{"compound": "Rh10HfGe5", "space_group": "Pm, No. 6", "method": "PET-OMAD-S (machine-learned potential)", "lowest optical phonon at the zone centre (negative if imaginary) [cm⁻¹]": 65.93}
{"compound": "BeAs2", "space_group": "C2/c, No. 15", "system": "-1.6% biaxial strain in the (001) plane", "method": "TPSSh", "calculated band gap [eV]": 0.9}
{"compound": "EuPt", "space_group": "P63/mmc, No. 194", "method": "HISS", "density of states within about 0.2 eV of the Fermi level [states/eV per atom]": 0.267, "spin polarisation near the Fermi level [%]": 16.56, "shear modulus (Hill average) [GPa]": 26.89, "Young's modulus (Hill average) [GPa]": 70.62, "elastic constant C11 [GPa]": 88.45, "elastic constant C12 [GPa]": 42.90}
{"compound": "Sr2GeS3", "space_group": "C2/c", "method": "BLYP", "volume [Å³/atom]": 28}
{"compound": "TiCo2PtAl2", "space_group": "Amm2, No. 38", "method": "PET-OMat-S (machine-learned potential)", "energy of formation [eV/atom]": -0.7}
{"compound": "Sc4ZrAg", "space_group": "P4/mmm, No. 123", "system": "+2.4% biaxial strain in the (001) plane", "method": "mBEEF", "density of states within about 0.2 eV of the Fermi level [states/eV per atom]": 1.355}
{"compound": "Sc3Pd2Al4", "space_group": "P-6, No. 174", "system": "on the lattice of Sc3Pd2In4", "method": "DFT-PBEsol", "bulk modulus [GPa]": 56}
{"compound": "AgHg2ScSe2S2", "space_group": "P1", "method": "PET-OMAD-S (machine-learned potential)", "remark": "without LO-TO splitting", "top optical phonon [cm-1]": 344}